Simulation summary

| Formula | System | Theory | Remark | Uptake-rate ratio of hydrogen-passivated germanium to SiO₂ at 400 °C (log10 scale) | Uptake-rate ratio of hydrogen-passivated germanium to SiO₂ at 500 °C (log10 scale) | Uptake-rate ratio of hydrogen-passivated germanium to SiO₂ at 600 °C (log10 scale) |
|---|---|---|---|---|---|---|
| H/Ge(100)-(2×1) (1 H per dimer atom) vs a-SiO₂ (OH density 4.1 nm⁻²) | initial uptake of B2H6 with no inhibitor, p_precursor = 10 Pa | transition-state theory on optB88-vdW//r2SCAN+rVV10 (no better than guessing on published processes) | r2SCAN+rVV10 missed its lab check on sticking probabilities; first steps on ideal surfaces, not a film's selectivity; one patch of a glass that a learned potential made; the slab has a lower form; this approach missed its lab check on selectivity; uptake on H-terminated Ge is rough | -3.5 | -2.9 | -2.5 |